Calculated properties

| crystal | system | functional | remark | result |
|---|---|---|---|---|
| Cl on O's site in amorphous In-Ga-Zn oxide (In:Ga:Zn = 1:1:4) | at an O site originally bonded to Ga at 1.84 Å, Zn at 1.99 Å, In at 2.18 Å, Zn at 2.25 Å, Fermi level at the conduction band minimum, against ½Cl2 and ½O2 | HISS | a learned potential made the glass; not checked against measurements; one site in one model | ΔE_f (charge +1) 2.47 eV; ΔE_f (charge -1) 2.76 eV |
| SiF on Mo(110) | - | r²SCAN+rVV10//rev-vdW-DF2 | the same calculation in rev-vdW-DF2 missed its lab check | ΔE_f (vs. HF(g), SiH4(g), H2(g)) -2.83 eV |
| CH3C(CH2)N on Al-terminated θ-CuAl2(001) | - | r²SCAN+rVV10//rev-vdW-DF2 | the same calculation in rev-vdW-DF2 missed its lab check | ΔE_f (vs. CH4(g), NH3(g), H2(g)) 1.99 eV |
| SiCH2CHCH2 on the Si-terminated IrSi(011) surface (axes b < a < c) | - | RPBE//rev-vdW-DF2 | the same calculation in rev-vdW-DF2 missed its lab check | ΔE_f (vs. CH4(g), SiH4(g), H2(g)) 2.21 eV |